Simulation summary

Task: estimate the r2SCAN+rVV10 result for Pb2HgO2Cl2 (C2/m).
Answer: stiffness matrix element C11 77.6 GPa, stiffness matrix element C12 37.9 GPa, stiffness matrix element C13 21.4 GPa, stiffness matrix element C22 68.9 GPa, stiffness matrix element C23 31.6 GPa and stiffness matrix element C33 52.4 GPa

Q: What does r2SCAN+rVV10 give for C11H10N2O4 (P-1)?
A: The stiffness matrix element C44 is 4.2 GPa, the stiffness matrix element C55 is 5.5 GPa, the stiffness matrix element C66 is 9.5 GPa, the stiffness matrix element C14 is 0.3 GPa, the stiffness matrix element C15 is 4.6 GPa and the stiffness matrix element C16 is 4.2 GPa.

Task: estimate the r2SCAN+U result for Ba4CrNb3O12 (Im-3m).
Answer: stiffness matrix element C11 306 GPa, stiffness matrix element C12 111 GPa and stiffness matrix element C44 100 GPa

Q: What does r2SCAN give for LaCo2GeN (Cmcm)?
A: The stiffness matrix element C44 is 64.4 GPa, the stiffness matrix element C55 is 93.3 GPa and the stiffness matrix element C66 is 81.0 GPa.